{"compound": "Li2ZrN2", "space_group": "P-3m1", "system": "(10-11) surface, 7.5 Å film", "method": "HSE06@PBE", "electron affinity [eV]": 1.93}
{"compound": "HgGeSe2", "space_group": "Pmn21", "system": "(100) surface, 3.9 Å film", "method": "PBEsol", "electron affinity [eV]": 5.28}